Crystal	Space group	Case	Functional	Result
tetragonal Mg2ZnO3	I4/mmm, #139	at 16 GPa	PET-MAD-S 1.6 (machine-learned potential)	mean lattice thermal conductivity at 300 K 37.66 W/(m K); lattice thermal conductivity across the c axis at 300 K 41.44 W/(m K); mean lattice thermal conductivity at 300 K with a single isotope of each element 40.26 W/(m K)
hexagonal Mg5ZnO6	P-6m2, #187	-	PET-OMat-S (machine-learned potential)	mean lattice thermal conductivity at 300 K 26.18 W/(m K); lattice thermal conductivity across the c axis at 300 K 24.41 W/(m K); lattice thermal conductivity along the c axis at 300 K 29.72 W/(m K); mean lattice thermal conductivity at 300 K with a single isotope of each element 27.21 W/(m K)